Computed values

| formula | case | method | result |
|---|---|---|---|
| wurtzite GaN | Li–Mn complex (Li_Ga–Mn_Ga), charge -2, spin 2, about Cs symmetry, nucleus: Ga with 4 N at 1.89 to 1.96 Å, 3.15 Å from the atom with the most spin, mean of 2 alike | r2SCAN on HSE06 geometries | quadrupole coupling eQVzz/h of ⁶⁹Ga -15.2 MHz; net spin on the atom (in its Voronoi cell) 0.018 electrons |
| monoclinic Ga₂O₃ | Zn–Zn complex (Zn_Ga–Zn_Ga), charge -1, spin 1/2, on the Ga site with 4 O at a mean 1.84 Å and the Ga site with 4 O at a mean 1.84 Å, about Cs symmetry, nucleus: Ga with 6 O at 1.95 to 2.02 Å, 3.46 Å from the atom with the most spin | DFT-HSE06 | quadrupole coupling eQVzz/h of ⁶⁹Ga -12.1 MHz; field-gradient asymmetry η 0.52; net spin on the atom (in its Voronoi cell) -0.001 electrons; net p spin on the atom (in its PAW sphere) -0.001 electrons |